| crystal | system | theory | remark | result |
|---|---|---|---|---|
| aqueous-phase ligand substitution step [Cu(C2H8N2)(H2O)3]²⁺ + C2H8N2 ⇄ [Cu(C2H8N2)2(H2O)2]²⁺ + H2O | ligand, in any protonation state: ethylenediamine | ωB97M-V/SMD//B3LYP-D4 with no outer waters | this method missed its lab check; the method's mean absolute error on like measurements is 8.1 log units | lg K for complex formation at 25 °C 15.0; standard Gibbs free energy change for the reaction at 25 °C -85.5 kJ/mol |
| aqueous complex formation ([Cu(H2O)6]^2+ + C7H5N2^- = [Cu(C7H6N2)(OH)(H2O)4]^+ + H2O) | ligand, in any protonation state: benzimidazole | r2SCAN-D4/SMD//B3LYP-D4 with no outer waters | the same calculation in ωB97M-V/SMD missed its lab check; the method's mean absolute error on like measurements is 8.8 log units | lg K for complex formation at 25 °C 16.4 |